Simulation summary

* orthorhombic Cd1 Li2 O4 Si1 (Pnma): r²SCAN 4d-projected electron count per Cd site in the occupied bands 9.9, centre of gravity of the occupied Cd 4d states with respect to the top of the valence band -6.17 eV, 3p-projected electron count per Si site in the occupied bands 0.9, centre of gravity of the occupied Si 3p states with respect to the top of the valence band -3.44 eV, 2p-projected electron count per O site in the occupied bands 5.3, centre of gravity of the occupied O 2p states with respect to the top of the valence band -1.97 eV
* rhombohedral As2 Cd1 Cs2 K2 (R-3m): r2SCAN+rVV10 4s-projected electron count per As site in the occupied bands 1.8, centre of gravity of the occupied As 4s states with respect to the top of the valence band -9.23 eV, 4p-projected electron count per As site in the occupied bands 4.7, centre of gravity of the occupied As 4p states with respect to the top of the valence band -0.83 eV